DFT results

GaN, V<sub>N</sub>, charge +2, spin 1/2, about C3v symmetry, nucleus: Ga with 4 N at 1.93 to 2.00 Å, 5.3 Å from the atom with the most spin, mean of 3 alike by hybrid DFT (HSE06) (remark: this charge is never the stable one; rough, as it's sensitive to the k-mesh; the isotropic part lacks core polarization) -> isotropic hyperfine parameter a(⁶⁹Ga) 17.7 MHz, b(⁶⁹Ga) (axial hf term, A∥ = a + 2b) 1.20 MHz